crystal	system	method	remark	result
gaseous CrCp(CO)(NO)⁺	doublet, cation of: carbonyl(cyclopentadienyl)(nitrosyl)chromium	ωB97X-D3(BJ)	a ground state's spin is unsure	smallest chromium–carbon internuclear separation (central atom to ligand) 2.071 Å; longest centre–ligand distance r_max(Cr–C) 2.205 Å; R_Cr–N 1.746 Å; C–Cr–Cp bond angle 124 deg; ∠C–Cr–N 96 deg; Cnt–Cr–N angle (Cnt = cyclopentadienyl centroid) 128 deg
gaseous Cr(C2H4)(CO)5⁻	doublet, in loosely held pieces, anion of: pentacarbonyl(ethylene)chromium	ωB97X-D3(BJ)	-	minimum internuclear distance r_min(Cr–C) 1.815 Å